{"formula": "rubidium scandium zinc bromide RbScZnBr6", "sg": "P312", "xc": "HSE06+BSE", "Eb^exc of the direct-exciton ground state [eV]": 1.082, "optical gap (lowest bright exciton) [eV]": 3.158, "refractive index n at 589 nm with electron-hole interaction": 2.055}
{"formula": "TiV2S4Se2", "sg": "P-3m1", "xc": "vdW-DF-cx", "remark": "doubtful: it includes the strain energy of another functional's geometry", "heat of formation [eV atom⁻¹]": -1.2}
{"formula": "intermetallic MnFeNiGa", "sg": "F-43m", "case": "at a pressure of 10 GPa", "xc": "hybrid DFT (HSE06)", "remark": "doubtful: the run may have ended in a false, metastable or unconverged electronic or spin state", "largest local magnetic moment (spin contribution) [μB]": 3.811}
{"formula": "Zn2SnSiN4", "sg": "I-4", "case": "+1% biaxial strain parallel to (001)", "xc": "r²SCAN+D3(BJ)", "lowest q = 0 optical phonon frequency ν_opt (minus sign if imaginary) [cm^-1]": 163.1, "mean high-frequency relative permittivity": 5.684, "directionally averaged long-wavelength refractive index": 2.384}